Simulation summary

Within DFT-r2SCAN, La on Al's site in Ni2Al3 in P-3m1 (the lowest of the inequivalent sites) is found to have a Bader charge of La of 1.05 e, a magnetic moment of La of 0 μB, a relaxation volume of 18.4 Å³, a shortest La-Ni distance of 2.33 Å and a shortest La-Al distance of 2.98 Å.